Computed values

Q: What does DFT (r2SCAN) give for the Co-Rh-Al compound Co4RhAl5 (space group P4/mmm) (remark: metallic, and in good metals electrons carry most of the heat)?
A: The K/G is 1.51, the longitudinal sound velocity vL is 7.31 km/s, the transverse speed of sound is 4.33 km/s, the average sound velocity is 4.80 km/s, the θ_Debye is 628 K and the minimum lattice thermal conductivity κ_min is 1.7 W/(m·K).